Ga4 Ge1 Pb4 S12 (P-421c) / r2SCAN meta-GGA / Pugh ratio (K/G): 1.74 / longitudinal elastic wave velocity (v_l): 3.15 km/s / transverse sound velocity: 1.80 km/s / Debye-averaged speed of sound: 2.00 km/s / Debye temperature (Θ_D): 206 K / κ_L,min: 0.45 W/m-K